Formula & Case & Functional & Remark & ⁷¹Ga C_Q [MHz] \\
\hline
amorphous InGaZnO4 cooled from the melt at 270 K/ps & Ga atom (bonded to 5 O at 1.81 to 2.12 Å), defect-free, quenched sample 4 & r²SCAN with semicore states & such values missed their lab check; a learned potential made the glass; the sign means little, as η is near 1 & -22.7 \\